titanium orthosilicate in F-43m, Sb_Si defect
functional: the study of a defect (r2SCAN, against HSE06's band edges)
ΔEf of the defect at midgap under optimal growth conditions for its formation: 1.71 eV

AsIO5 in Cc, Sn_As defect
functional: the study of a defect (r2SCAN, against HSE06's band edges, with one trapped carrier's self-interaction removed)
ΔEf of the defect at midgap under optimal growth conditions for its formation: 1.14 eV

RbErZnSe3 in Cmcm, As on Se's site
functional: the study of a defect (r2SCAN+rVV10, against HSE06's band edges, with one trapped carrier's self-interaction removed)
ΔEf of the defect at midgap under optimal growth conditions for its formation: 0.36 eV

Al4TiO8 in C2/m, Zn_Al defect
functional: the study of a defect (r2SCAN, against HSE06's band edges, with one trapped carrier's self-interaction removed)
ΔEf of the defect at midgap under optimal growth conditions for its formation: 1.27 eV

rutile SnO2 in P42/mnm, In on Sn's site
functional: the study of a defect (r2SCAN, against HSE06's band edges, with one trapped carrier's self-interaction removed)
ΔEf of the defect at midgap under optimal growth conditions for its formation: 1.54 eV

CuHg2BSe4 in I-4, interstitial S
functional: the study of a defect (r2SCAN, against HSE06's band edges)
ΔEf of the defect at midgap under optimal growth conditions for its formation: 1.79 eV
formation energy of the interstitial with the Fermi level at midgap, referenced to the pure element: 1.20 eV

chalcopyrite BeSnP2, Li_Be defect
functional: the study of a defect (r2SCAN, against HSE06's band edges)
ΔEf of the defect at midgap under optimal growth conditions for its formation: 0.87 eV

InAsS4 in I-4, Cl_i defect
functional: the study of a defect (r2SCAN, against HSE06's band edges)
ΔEf of the defect at midgap under optimal growth conditions for its formation: 1.92 eV
formation energy of the interstitial with the Fermi level at midgap, referenced to the pure element: 0.68 eV